First-principles data

Compound & Symmetry & Functional & Volume-normalized absorption cross section of a small nanosphere in water (400–700 nm) [μm²/μm³] & Volume-normalized absorption cross section of a small nanosphere in water (700–1350 nm) [μm²/μm³] \\
\hline
intermetallic Ti2Rh3Ir3 & Pm & r2SCAN & 5.9 & 3.3 \\
La2RhS & Cmcm & r2SCAN+rVV10 & 21 & 6.7 \\
intermetallic Ir2Cu2Zn5 & P-1 & r2SCAN & 16 & 5.0 \\
Na2SnBr5 (sodium tin bromide) & Cmcm & r2SCAN+rVV10 & 4.5 & 2.5 \\
intermetallic Y6Pd2Au & Immm & r2SCAN & 24 & 5.1 \\
Zr6InSb2 & P-62m & r2SCAN & 16 & 3.9 \\
La8Ge3Te4S & R-3m & r2SCAN+rVV10 & 13 & 6.5 \\
intermetallic Fe5Co3 & R-3m & r2SCAN & 14 & 5.6 \\
CaPtAuSb2 (calcium platinum gold antimonide) & P21/m & r2SCAN & 17 & 7.6 \\
MnCoNiGe (manganese cobalt nickel germanide) & F-43m & r2SCAN & 12 & 10 \\
intermetallic AuIn8Sn2 & C2/m & r2SCAN & 5.8 & 1.6 \\
La3Au2Ga9 & Immm & r2SCAN & 13 & 4.3 \\